Q: What does DFT (PBE) give for CdCrTe2 (Cm, #8) (remark: not the ground state)?
A: The N(E) within ~0.4 eV of EF is 0.581 states/eV per atom and the maximum local spin moment is 4.181 μB.

Q: What does DFT (PBE) give for TiIr3O8 (P2/m)?
A: The N(E) within ~0.4 eV of EF is 0.398 states/eV per atom.